Simulation summary

Task: estimate the r2SCAN+rVV10 result for the (010) surface of SrW2O6 (C2/m) (17.6 Å film).
Answer: IP 6.25 eV

Task: estimate the HSE06 hybrid DFT result for the (010) surface of InGa4AsSb4 (Cm) (8.6 Å film).
Answer: IP 4.97 eV

Task: estimate the r2SCAN meta-GGA result for the Ag4SiO4 (001) surface (P4_2/n) (d_slab = 9.3 Å).
Answer: IP 6.36 eV

Task: estimate the HSE12s result for a 2D slab of Sc2CF2 (P-3m1) (N = 2 layers).
Answer: IP 5.30 eV

Task: estimate the HSE06 hybrid DFT result for the Pb4SnS5 (110) surface (I4/m) (d_slab = 19.7 Å).
Answer: IP 4.25 eV

Task: estimate the r2SCAN meta-GGA result for the TiGeO4 (100) surface (I-4m2) (d_slab = 3.7 Å).
Answer: IP 8.49 eV

Task: estimate the HSE06 hybrid DFT result for the In5NP3As (11-20) surface (R3m) (d_slab = 4.1 Å).
Answer: IP 5.88 eV

Task: estimate the DFT (PBEsol) result for the (010) surface of ZnGaSnSb3 (Imm2) (8.9 Å film).
Answer: IP 4.50 eV

Task: estimate the r2SCAN meta-GGA result for the Zn2ZrF8 (100) surface (C2/m) (d_slab = 9.4 Å).
Answer: IP 8.50 eV

Q: What does r2SCAN+rVV10 give for a 2D slab of In7GaSe5S3 (Pm) (N = 2 layers) (remark: doubtful)?
A: The IP is 5.90 eV.

Q: What does r2SCAN meta-GGA give for the (100) surface of Sc2V3O8 (C2/m) (9.9 Å film)?
A: The IP is 1.66 eV.

Q: What does mBEEF give for the CoPTe (010) surface (P2_1/c) (d_slab = 11.5 Å)?
A: The IP is 5.05 eV.

Q: What does PBEsol+D3(BJ) give for the (010) surface of HgZn3Te4 (Cm) (4.4 Å film)?
A: The IP is 5.37 eV.

Q: What does r2SCAN meta-GGA give for the MgHg2SSe2 (100) surface (Cmc2_1) (d_slab = 12.7 Å)?
A: The IP is 6.15 eV.

Task: estimate the HLE17 result for the Ag3AsSe4 (100) surface (Pmn2_1) (d_slab = 8.0 Å).
Answer: IP 6.36 eV

Task: estimate the DFT (PBEsol) result for the Cr2Ag2SbS6 (010) surface (C2/m) (d_slab = 16.1 Å).
Answer: IP 5.12 eV